Calculated properties

* amorphous In-Ga oxide (In:Ga = 1:5), O atom (bonded to 1 In and 2 Ga; to 1 In and 3 Ga without the defect; 3.50 Å from the defect) at interstitial H (charge -1; as a hydroxyl; nearest metals Ga at 2.4 Å, Ga at 2.6 Å, Ga at 2.7 Å, Ga at 2.7 Å and Ga at 2.8 Å): r²SCAN (remark: not checked against measurements; a learned potential made the glass; metals trap two of the electrons, and in HSE06 such forms are almost never as stable as charge +1; without the cell's charged background, about 0.2 eV higher per unit of positive charge; with the core hole its sign may differ) initial-state chemical shift of the O 1s binding energy from its mean in the defect-free film -0.33 eV, O 1s BE shift (initial state only, same atom, defective minus pristine) -0.60 eV